Calculated properties

Crystal  Symmetry  expt.  Functional  Remark  Result
wurtz-kesterite Ag2ZnSiS4  -  density = 4.366 g/cm³ (monoclinic, calculated from X-ray cell)  r²SCAN+rVV10  -  volumetric mass density 4.42 g/cm³; decomposition energy (negative if stable) -12 meV/atom; atomisation energy per atom 3.75 eV per atom
double perovskite Sr2YSbO6  -  -  HSE06  -  theoretical band gap Eg 5.8 eV
Mn5Ga2Al  I4/mmm, tetragonal  -  r2SCAN  -  elongation of the Wulff polyhedron 1.06; flatness of the equilibrium crystal shape 1; average surface energy γ_avg of the Wulff particle 1.40 J/m2; E_f of a 5 nm nanoparticle -0.037 eV per atom
Li6Nb2O7  P-1  -  HSE06  -  theoretical minimum vertical gap between the valence and conduction bands 1.46 eV; theoretical energy gap including spin-orbit interaction 1.32 eV; volumetric mass density 3.85 g/cm³; decomposition energy (negative if stable) 60 meV/atom
(010) ScZr2Ni surface  Cmcm, orthorhombic  -  RPBE  -  RPBE E_ads(N2, molecular) -2.93 eV
Na2ZnF4  Pbam  -  HSE06  -  formation energy from the elements -2.7 eV per atom
Ni3Cu7  C2/m, monoclinic  -  r2SCAN  -  energy of adsorption of OH (r²SCAN meta-GGA) -0.42 eV; r²SCAN ΔE_ads(Cl) -1.52 eV; r²SCAN adsorption energy difference ΔE_Cl − ΔE_OH -1.098 eV
TlBiTe2  R-3m, rhombohedral  -  HSE06  without spin-orbit coupling  theoretical band gap Eg 0.7 eV